Al in Fm-3m, Bi on Al's site
functional: optB86b-vdW on r²SCAN geometries
remark: not checked against measurements
solution energy (against bulk Bi): 1.76 eV